First-principles data

Calculations on an ordered monolayer of the phosphonic acid C11H26NO3P (R-PO(OH)2 → RPO3H* + H*, R = 11-aminoundecyl, H* on a surface anion) on (-111) face of bare monoclinic ZrO2 with optB88-vdW on rev-vdW-DF2 geometries (remark: this kind of calculation missed its lab check; at one density or more, a proton has passed between the heads, so the equation gives their average form; at one density or more, protons moved, so the layer isn't quite the equation's product) yield a packing density with the lowest energy per molecule (out of 2.25 and 4.51) of 2.25 molecules/nm².
Calculations on an ordered monolayer of the phosphonic acid C12H27O3P (R-PO(OH)2 → RPO3H* + ½ H2, R = dodecyl) on clean Al(111) with r2SCAN+rVV10 on rev-vdW-DF2 geometries (remark: this kind of calculation missed its lab check) yield a packing density with the lowest energy per molecule (out of 3.63, 4.15 and 4.84) of 3.63 molecules/nm².
Calculations on an ordered monolayer of the sulfonic acid C12H26O3S (R-SO3H → RSO3* + H*, R = dodecyl, H* on a surface anion) on bare tetragonal SrTiO3(001), SrO-ended with optB88-vdW on rev-vdW-DF2 geometries (remark: this kind of calculation missed its lab check) yield a packing density with the lowest energy per molecule (out of 2.2, 3.3 and 4.95) of 3.30 molecules/nm².